Simulation summary

isolated GaN(11-20) slab of 10 cation planes built from the P6_3mc wurtzite phase, with 3 adsorbed H2O per face in a 29 Å² surface unit cell
functional: r2SCAN+rVV10
remark: the same calculation in HSE06 missed its lab check; sensitive to the arrangement of H; the k-mesh can miss a band edge
IP (bulk VBM, average of both sides): 5.69 eV

RuO2 (space group P42/mnm), B trapped at a vacancy of Ru, B next to 3 O
functional: RPBE on rescaled r2SCAN geometries
remark: not checked against measurements; run without spin, though r2SCAN would give the crystal moments
vacancy trapping energy of interstitial boron neglecting zero-point energy (positive when trapping is favorable): 2.26 eV
energy released when the vacancy captures an interstitial B atom (positive if exothermic, with r²SCAN zero-point correction): 2.25 eV

InP (indium(III) phosphide), substitutional gold on the indium site, charge +1, spin 3/2, about Td symmetry, nucleus: In with 4 P at 2.55 to 2.59 Å, 4.14 Å from the atom with the most spin, mean of 12 alike
functional: PBEsol on HSE06 geometries
remark: the ground state is unsure; a mean over unlike nuclei or directions; not a gapped ground state in this method
atomic spin population (Voronoi partitioning): 0.015 electrons

A-type lanthana, substitutional vanadium on the lanthanum site, net magnetization 1 μB (q = +1), 2 μB (q = 0)
functional: HISS
configuration coordinate displacement ΔQ for the +1/0 transition: 2.49 amu^½ Å
largest atomic displacement between the +1 and 0 charge states: 0.15 Å

amorphous indium zinc oxide with an atomic In:Zn ratio of 1:5, O atom (bonded to 4 Zn; 3.54 Å from the defect) at an O vacancy holding one H (charge +1; as H on metal; the missing O was bonded to 1 In and 3 Zn; nearest metals Zn at 2.1 Å, Zn at 2.2 Å, Zn at 2.4 Å, In at 2.4 Å and Zn at 3.1 Å)
functional: DFT (r2SCAN)
remark: such values missed their lab check; a learned potential made the glass; the sign means little, as η is near 1
¹⁷O quadrupole coupling constant (C_Q): 2.01 MHz
η (EFG): 0.97

amorphous gallium zinc oxide with an atomic Ga:Zn ratio of 5:1, O atom (bonded to 2 Ga and 1 Zn; 3.67 Å from the defect) at interstitial H (charge -1; as H on metal; nearest metals Ga at 1.6 Å, Ga at 2.3 Å, Ga at 2.8 Å, Ga at 2.9 Å and Zn at 3.0 Å)
functional: DFT (r2SCAN)
remark: such values missed their lab check; a learned potential made the glass; usually not the lowest form at this charge
¹⁷O quadrupole coupling constant (C_Q): 5.15 MHz
η (EFG): 0.86

the reaction SiHI* → SiH* + I* on Si-terminated HfSi(210) (axes b < c < a)
functional: RPBE//rev-vdW-DF2
remark: not checked against measurements
reaction energy for separately adsorbed reactants and products: -0.10 eV

amorphous indium gallium oxide with an atomic In:Ga ratio of 1:5, In atom (with a share of the trapped electrons; neighbours O at 2.11, 2.15, 2.17 and 2.32 Å; nearest metal Ga at 2.62 Å; 2.23 Å from the defect) at an O vacancy (charge 0; the missing O was bonded to 2 In and 2 Ga; nearest metals Ga at 1.0 Å, Ga at 2.2 Å, In at 2.2 Å, In at 2.8 Å and Ga at 3.2 Å)
functional: HSE06 ΔSCF on r2SCAN geometries
remark: not checked against measurements; a learned potential made the glass
XPS chemical shift ΔEb of the In 3d level relative to its mean in the defect-free film: -0.65 eV

(101) face of α-cristobalite (SiO2) bearing 4.9 single silanols (≡Si–OH) per square nanometre, reaction In-O-H* + ZnEt2 → In-O-ZnEt* + C2H6 (next cycle's ligand exchange; following O-H* + InMe3 → O-InMe2* + CH4 and then O-InMe2* + H2O → O-InMe(OH)* + CH4 and then O-InMe(OH)* + H2O → O-In(OH)2* + CH4; the grafted In is bonded to one O and one OH of the surface), simulation box cross-sectional area: 1.63 nm2
functional: HSE06-D3(BJ)//r2SCAN+rVV10
remark: r2SCAN+rVV10 missed its lab check on barriers; other bonds change too; the starting surface has a lower form
reverse activation energy relative to the adsorbed products: 1.66 eV

amorphous HfO2 film on amorphous In2O3, O vacancy with 2 N in place of 2 O beside it (charge +6; 1.3 Å into the amorphous In2O3 from the interface; nearest its centre are O at 2.1 Å, In at 2.3 Å and O at 2.4 Å) in a stack
functional: PBEsol on HSE06 geometries
remark: atoms' shifts narrowly missed their lab check; one small model of the interface; includes a wider rearrangement of the stack; an unsure alignment; atoms move off their sites
initial-state O 1s binding energy shift due to the defect, for a single atom 5.9 Å from the defect centre: 0.53 eV

Sb_2O≡Ga• centre near the interface of Al2O3 on Ga-terminated GaSb(001), 0.0 Å below interface 1 on the GaSb side, top Al2O3/cation-terminated GaSb(001) interface
functional: hybrid DFT (HSE06)
remark: one site in one model; this method failed its lab check on Si and SiC
effective U for charge state 0: -0.16 eV

H stripping from AlH(N(CH3)2)* to Al(N(CH3)2)* + H* on NiAl(100) terminated by Al
functional: RPBE//rev-vdW-DF2
activation energy (Ea) relative to the adsorbed reactant state: 0.32 eV